| formula | space group | system | theory | result | experiment |
|---|---|---|---|---|---|
| RuMoNb$_2$ | Fm$\bar{3}$m | molybdenum-site tungsten, 1 in 8 | r²SCAN | lattice constant a 6.376 Å; mean distance from the doped site to its 8 nearest neighbours 2.765 Å; change in volume per atom 0.081 % | - |
| Ag$_2$GeS$_3$ | P2$_1$/c | - | r²SCAN | lattice constant a 6.950 Å; lattice constant b 6.613 Å; lattice constant c 13.74 Å; density 4.685 g/cm³; mean distance to the nearest neighbour 2.311 Å; β of the conventional cell 120.3 ° | Ag2GeS3 (orthorhombic, Cmc21): density 4.82 g/cm³ (experimental) |
| WHfSi | Pnma | hafnium-site tantalum, 1 in 8 | r²SCAN | lattice constant a 6.885 Å; lattice constant b 3.490 Å; lattice constant c 8.139 Å; mean distance from the doped site to its 15 nearest neighbours 3.054 Å; change in volume per atom -0.870 % | - |
| Rh2Al5 | P63/mmc | Pt substituting for Rh (9-fold site), 1 in 8 | r²SCAN | lattice constant a 7.934 Å; lattice constant c 7.817 Å; mean distance from the doped site to its 9 nearest neighbours 2.550 Å; change in volume per atom 0.659 % | - |
| MgCdSn2As4 | I-4 | Au substituting for Cd, 1 in 8 | r²SCAN | lattice constant a 6.108 Å; lattice constant c 11.96 Å; mean distance from the doped site to its 4 nearest neighbours 2.548 Å; change in volume per atom -0.380 % | - |
| HgO | P3221 | Pd substituting for Hg, 1 in 12 | r²SCAN+rVV10 | lattice constant a 3.564 Å; lattice constant c 8.659 Å; mean distance from the doped site to its 2 nearest neighbours 2.016 Å; change in volume per atom -1.982 % | - |
| TiMoC | I41md | - | r²SCAN | lattice constant a 4.248 Å; lattice constant c 8.578 Å | - |
| Sb4As2TeS3 | Cm | - | HSE06+D3 | lattice constant a 11.01 Å; lattice constant b 3.998 Å; lattice constant c 12.73 Å; density 5.554 g/cm³; mean distance to the nearest neighbour 2.501 Å; β of the conventional cell 113.3 ° | - |
| AlGa$_3$PSb$_3$ | Pmm2 | aluminum-site tin, 1 in 4 | r²SCAN | lattice constant a 4.275 Å; lattice constant b 4.255 Å; lattice constant c 11.92 Å; mean distance from the doped site to its 4 nearest neighbours 2.739 Å; change in volume per atom 1.889 % | - |
| TaTiBa$_2$O$_6$ | Fm$\bar{3}$m | tantalum-site molybdenum, 1 in 4 | r²SCAN | lattice constant a 8.101 Å; mean distance from the doped site to its 6 nearest neighbours 2.098 Å; change in volume per atom 0.006 % | - |
| HfSn3S6Se2 | P3m1 | - | r²SCAN+D3(BJ) | lattice constant a 3.690 Å; lattice constant c 24.10 Å | - |
| Sc6GeTe5 | C2/m | - | r²SCAN | lattice constant a 7.155 Å; lattice constant b 12.40 Å; lattice constant c 7.154 Å; density 5.442 g/cm³; mean distance to the nearest neighbour 2.773 Å; β of the conventional cell 109.5 ° | - |
| TiBi$_2$SrO$_6$ | R3 | - | HSE | lattice constant a 5.892 Å; lattice constant c 15.04 Å | - |
| SiO$_2$ | P6$_3$22 | - | HSE | lattice constant a 5.093 Å; lattice constant c 8.553 Å; density 2.077 g/cm³; mean distance to the nearest neighbour 1.604 Å; mean distance from Si to its 4 nearest neighbours 1.606 Å | a = 5.01 Å (β-tridymite (intermediate)); SiO2 (hexagonal): density 2650 kg/m³ (298 K) |
| ZnRuSc$_4$ | P4/mmm | - | r²SCAN | lattice constant a 3.264 Å; lattice constant c 11.45 Å; density 4.714 g/cm³; mean distance to the nearest neighbour 2.795 Å; shortest distance between two atoms 2.754 Å | - |
| PtAg8 | I4/mmm | - | r²SCAN | lattice constant a 8.648 Å; lattice constant c 4.084 Å | - |
| BiCu$_2$La$_3$O$_8$ | P4mm | copper-site gold (site 1 of 2), 1 in 4 | r²SCAN | lattice constant a 4.013 Å; lattice constant c 12.60 Å; mean distance from the doped site to its 4 nearest neighbours 2.063 Å; change in volume per atom 1.883 % | - |
| RhIr$_4$Mo$_5$ | P4/mmm | molybdenum-site tungsten (site 2 of 3), 20% W | r²SCAN | lattice constant a 2.750 Å; lattice constant c 19.48 Å; mean distance from the doped site to its 12 nearest neighbours 2.752 Å; change in volume per atom 0.200 % | - |
| Ga$_2$Te$_5$ | - | free-standing 2D crystal | r²SCAN | lattice constant a 4.171 Å; lattice constant b 16.46 Å; height between the outermost atoms 4.033 Å | - |
| Co$_2$YSi$_2$ | I4/mmm | silicon-site germanium, 25% Ge | r²SCAN | lattice constant a 3.872 Å; lattice constant c 9.801 Å; mean distance from the doped site to its 5 nearest neighbours 2.367 Å; change in volume per atom 1.802 % | - |
| InBi$_3$Se$_6$ | Cm | bismuth-site titanium (site 2 of 3), 1 in 9 | rVV10 | lattice constant a 7.211 Å; lattice constant b 4.160 Å; lattice constant c 19.14 Å; mean distance from the doped site to its 6 nearest neighbours 2.696 Å; change in volume per atom -2.000 % | - |
| MgTl₂SiTe₄ | I-42m | - | r²SCAN | lattice constant a 8.603 Å; lattice constant c 7.013 Å; density 6.216 g/cm³; mean distance to the nearest neighbour 2.818 Å; mean distance from Te to its 2 nearest neighbours 2.679 Å | - |
| In$_6$ScY | P4/mmm | indium-site germanium (next to 8 In and 4 Y), 1 in 24 | r²SCAN | lattice constant a 4.528 Å; lattice constant c 9.152 Å; mean distance from the doped site to its 12 nearest neighbours 3.211 Å; change in volume per atom -0.840 % | - |
| AuAgCu2 | Pmmm | - | r²SCAN | lattice constant a 2.780 Å; lattice constant b 3.672 Å; lattice constant c 5.669 Å; density 12.39 g/cm³; mean distance to the nearest neighbour 2.702 Å; shortest distance between two atoms 2.700 Å | - |
| MoIr5Al4 | P4/mmm | - | r²SCAN | lattice constant a 2.916 Å; lattice constant c 16.08 Å | - |
| SnPt$_2$Sc | P6$_3$/mmc | - | r²SCAN | lattice constant a 4.446 Å; lattice constant c 8.718 Å | - |
| AlGa$_2$InSe$_4$ | P3m1 | aluminum-site lead (next to 1 In and 3 Se), 1 in 6 | r²SCAN+D3(BJ) | lattice constant a 3.841 Å; lattice constant c 32.88 Å; mean distance from the doped site to its 4 nearest neighbours 2.864 Å; change in volume per atom 1.683 % | - |
| post-perovskite MgGeO$_3$ | Cmcm | magnesium-site cobalt, 1 in 6 | HSE | lattice constant a 2.810 Å; lattice constant b 9.378 Å; lattice constant c 6.926 Å; mean distance from the doped site to its 8 nearest neighbours 2.258 Å; change in volume per atom 0.662 % | - |
| Al$_2$Ga$_2$Sr$_3$ | C2/m | aluminum-site zinc, 1 in 8 | r²SCAN | lattice constant a 12.05 Å; lattice constant b 4.455 Å; lattice constant c 8.584 Å; mean distance from the doped site to its 3 nearest neighbours 2.578 Å; change in volume per atom -0.501 % | - |
| ZrTi4NbN6 | P3m1 | - | r²SCAN | lattice constant a 3.051 Å; lattice constant c 15.06 Å | - |
| beta-Sr$_2$SiO$_4$ | P2$_1$/c | strontium-site rhodium (17-fold site), 1 in 8 | HSE | lattice constant a 5.630 Å; lattice constant b 7.179 Å; lattice constant c 10.93 Å; mean distance from the doped site to its nearest neighbour 2.099 Å; change in volume per atom -0.811 % | - |
| Y$_2$Mg$_4$Ca$_3$ | P$\bar{3}$m1 | - | r²SCAN | lattice constant a 5.553 Å; lattice constant c 10.35 Å; density 2.376 g/cm³; mean distance to the nearest neighbour 3.288 Å; shortest distance between two atoms 3.247 Å | - |